First-principles data

HSE gives F on O's site next to N on O's site in anatase TiO2 [I41/amd] (charge +1, spin 1/2, about Cs symmetry, nucleus: N with 3 Ti at 2.00 to 2.05 Å, part of the defect and with the most spin) (remark: this charge is never the stable one) a p contribution to the site's PAW-sphere spin magnetisation of 0.535 electrons.

HSE gives Ge on Zr's site next to a vacancy of O in monoclinic ZrO2 [P21/c] (charge -1, spin 1/2, on the O site with 3 Zr at a mean 2.09 Å, about C1 symmetry, nucleus: O with 3 Zr at 2.07 to 2.13 Å, 2.69 Å from the atom with the most spin) a p contribution to the site's PAW-sphere spin magnetisation of 0.016 electrons.

HSE gives the Ba-H pair (Ba_Hf–H_i) in monoclinic hafnium oxide (charge 0, spin 1/2, about C1 symmetry, nucleus: O with 1 O at 2.04 Å and 4 Hf at 2.12 to 2.77 Å, with the most spin) (remark: this charge is never the stable one) a p contribution to the site's PAW-sphere spin magnetisation of 0.459 electrons.

HSE predicts that the Al-B pair (Al_B–B_N) in hexagonal boron nitride (at the measured lattice, charge -1, spin 1/2, about Cs symmetry, nucleus: N with 3 B at 1.43 to 1.47 Å, 2.51 Å from the atom with the most spin, mean of 2 alike) has a p contribution to the site's PAW-sphere spin magnetisation of 0.021 electrons.

HSE gives the Hf-S pair (Hf_Si–S_O) in alpha-quartz silica [P3_221, No. 154] (charge -1, spin 1/2, about C1 symmetry, nucleus: O with 2 Si at 1.61 to 1.62 Å, 3.39 Å from the atom with the most spin) (remark: this charge is never the stable one) a p contribution to the site's PAW-sphere spin magnetisation of 0.004 electrons.

HSE gives a vanadium dopant on an Al site in alpha-alumina [R-3c, No. 167] (charge 0, spin 1, about C3 symmetry, nucleus: O with 3 Al at 1.84 to 1.97 Å and 1 V at 1.95 Å, 1.95 Å from the atom with the most spin, mean of 3 alike) a p contribution to the site's PAW-sphere spin magnetisation of 0.005 electrons.

HSE gives the Si-Zn pair (Si_Al–Zn_Al) in aluminum nitride (charge +1, spin 1/2, about C1 symmetry, nucleus: N with 3 Al at 1.90 to 1.91 Å and 1 Zn at 2.22 Å, with the most spin) a p contribution to the site's PAW-sphere spin magnetisation of 0.408 electrons.

HSE predicts that the P-H pair (P_Si–H_i) in hafnon (hafnium silicate) (charge -1, spin 1/2, about C1 symmetry, nucleus: O with 1 P at 1.70 Å and 2 Hf at 2.10 to 2.11 Å, 1.7 Å from the atom with the most spin) (remark: this charge is never the stable one) has a p contribution to the site's PAW-sphere spin magnetisation of 0.044 electrons.

HSE gives the F-Si pair (F_O–Si_Ge) in hexagonal germanium dioxide (charge 0, spin 1/2, about C1 symmetry, nucleus: O with 2 Ge at 1.74 to 1.77 Å, 1.77 Å from the atom with the most spin) (remark: this charge is never the stable one) a p contribution to the site's PAW-sphere spin magnetisation of 0.092 electrons.

HSE predicts that the Al-N pair (Al_In–N_O) in cubic indium oxide (charge 0, spin 1/2, on the In site with 6 O at a mean 2.18 Å, about C1 symmetry, nucleus: O with 1 Al at 2.01 Å and 3 In at 2.21 to 2.26 Å, 2.68 Å from the atom with the most spin) has a p contribution to the site's PAW-sphere spin magnetisation of 0.057 electrons.

HSE predicts that the Ga-Ga pair (Ga_Sn–Ga_Sn) in rutile tin dioxide [P4_2/mnm, No. 136] (charge -1, spin 1/2, about Cs symmetry, nucleus: O with 2 Ga at 2.17 Å and 1 Sn at 2.18 Å, with the most spin) has a p contribution to the site's PAW-sphere spin magnetisation of 0.732 electrons.

HSE gives the Ca-Hf pair (Ca_Y–Hf_Y) in cubic yttrium oxide (charge -1, spin 1/2, on the Y site with 6 O at a mean 2.28 Å and the Y site with 6 O at a mean 2.28 Å, about C1 symmetry, nucleus: O with 4 Y at 2.22 to 2.28 Å, 4.15 Å from the atom with the most spin) a p contribution to the site's PAW-sphere spin magnetisation of 0.013 electrons.